Computed values

| compound | symmetry | system | functional | remark | result | observed |
|---|---|---|---|---|---|---|
| GaGeSe | R-3m | - | r2SCAN+rVV10 | - | total magnetic moment per atom 0.00 Bohr magnetons per atom | - |
| Ba5In2Ga3Bi | P-6m2 | - | DFT-r2SCAN | - | mass per unit volume 5.97 g/cm³; cohesive energy per atom 3.03 eV per atom; N(EF) 0.209 per eV per atom | - |
| Cs3Cl2 | R-3m | - | rev-vdW-DF2 | - | mass per unit volume 2.91 g/cm³; N(EF) 0.262 per eV per atom | - |
| Cs2IrTlH6 | Fm-3m | - | DFT-HSE06 | - | calculated lowest direct bandgap 2.91 eV; calculated Eg^SOC 2.07 eV; mass per unit volume 6.47 g/cm³; formation energy with respect to competing phases 81 meV atom⁻¹ | - |
| Ba2AlH7 | C2/c | - | r2SCAN+rVV10 | - | mass per unit volume 3.71 g/cm³; formation energy with respect to competing phases -30 meV atom⁻¹; cohesive energy per atom 3.01 eV per atom | - |
| MgZrS2 | P4/mmm | - | DFT-r2SCAN | - | ωp,mid/ωp,max (principal values) 1; mean interband contribution to Im ε between 800 and 2500 nm 17.1; average 700–1350 nm optical absorption per particle volume for a small spherical nanoparticle in water 7.9 μm² per μm³; average 400–700 nm optical absorption per particle volume for a small spherical nanoparticle in water 45.6 μm² per μm³ | - |
| Sc6Ru7Al16 | Fm-3m | - | r2SCAN, from the optical spectrum | - | conduction-electron plasma energy 2.57 eV | - |
| CuTh3PO5 | P3m1 | - | DFT-r2SCAN | - | mass per unit volume 9.08 g/cm³; cohesive energy per atom 7.18 eV per atom | - |
| WC-type niobium mononitride | P-6m2 | - | DFT-r2SCAN | - | heat of formation -1.33 eV per atom | NbN (ε, hexagonal, P63/mmc): formation enthalpy -236.6 kJ/mol |
| NbNiGa | Cmcm | - | DFT-r2SCAN | - | volume per atom 13.9 Å^3/atom | - |
| Hg2HfCl6 | P312 | - | r2SCAN+rVV10 | - | mass per unit volume 4.55 g/cm³; formation energy with respect to competing phases 81 meV atom⁻¹; cohesive energy per atom 3.23 eV per atom | - |
| SrNiAsH2 | P-6m2 | - | phonons alone in r2SCAN, at 300 K | - | electronic mean free path ℓ at T = 300 K calculated with r²SCAN 8.4 nm | - |
| CsCl-type ScAu | - | - | DFT-r2SCAN | - | mass per unit volume 10.37 g/cm³; formation energy with respect to competing phases -51 meV atom⁻¹; cohesive energy per atom 4.58 eV per atom; N(EF) 0.59 per eV per atom | - |
| KP4O6Cl | P6/mmm | - | DFT-HSE06 | - | calculated band gap 4.49 eV | - |
| CsTlI4 | I-4 | element: Cs | PBEsol, harmonic | - | lowest q = 0 optical phonon frequency ω calculated with PBEsol (imaginary frequencies given as negative) 15 1/cm; highest Γ-point phonon frequency without LO-TO splitting (PBEsol) 147 1/cm; PBEsol frequency of the softest cell-doubling mode (negative values denote imaginary modes) 4 1/cm; most negative imaginary-mode wavenumber calculated with the PBEsol functional (0 if none) 0 1/cm; ω_max (PBEsol phonons) 153 1/cm; ⟨ωph⟩ from PBEsol 56 1/cm | - |
| Li2Ca3N6 | P6_3/mcm | - | r2SCAN+rVV10 | the magnetic order is undecided | total magnetic moment per atom 0.03 Bohr magnetons per atom | - |